crystal  symmetry  case  theory  remark  result
4H-SiC  P63mc  interstitial Au, 4H polytype, charge 0, spin 1/2, about C1 symmetry, nucleus: Au with 3 C at 1.98 to 2.41 Å and 4 Si at 2.15 to 2.58 Å, part of the defect, 2.15 Å from the atom with the most spin  r2SCAN on HSE06 geometries  this charge is never the stable one  site spin magnetisation (Voronoi-cell integration) 0.005 electrons
monoclinic HfO2  P21/c  Sn on Hf's site next to Ti on Hf's site, charge +1, spin 1/2, about C1 symmetry, nucleus: Ti with 7 O at 1.89 to 2.24 Å, part of the defect, 2.06 Å from the atom with the most spin  HSE06  -  site spin magnetisation (Voronoi-cell integration) -0.035 electrons; site-projected net spin of s character (PAW sphere) -0.002 electrons; net p-electron spin within the atom's projector augmented-wave sphere -0.003 electrons; atomic d spin population ρd (PAW sphere) -0.034 electrons